Calculated properties

## CsRbHfWB2O9 (space group Cc)
r²SCAN, of the electrons alone, at long wavelengths results
birefringence: 0.021
refractive index: 1.611

## AlAu2GaS4 (space group P2/m, No. 10)
r²SCANh, of the electrons alone, at long wavelengths results
birefringence: 0.327
refractive index: 2.675

## Al2O13Zr5 (space group P2/m, No. 10)
r²SCANh, of the electrons alone, at long wavelengths results
birefringence: 0.390
refractive index: 1.701

## Ga2IrNb3O12 (space group P21/c, No. 14)
r²SCAN, of the electrons alone, at long wavelengths results
birefringence: 0.249
refractive index: 2.634

## KLuO2 (space group R-3m, No. 166)
HSE06, of the electrons alone, at long wavelengths results
birefringence: 0.121
refractive index: 1.800

## chalcopyrite BeSiAs2 (space group I-42d)
r²SCAN, of the electrons alone, at long wavelengths results
birefringence: 0.016
refractive index: 3.103

## ordered In0.5Al0.5Sb (space group Pna21, No. 33)
r²SCAN, of the electrons alone, at long wavelengths results
birefringence: 0.077
refractive index: 3.393

## ClInS4Sb2 (space group C2/m, No. 12)
r²SCAN, of the electrons alone, at long wavelengths results
birefringence: 0.337
refractive index: 3.043

## AlC6As (space group P63mc)
r²SCAN, of the electrons alone, at long wavelengths results
birefringence: 0.354
refractive index: 1.968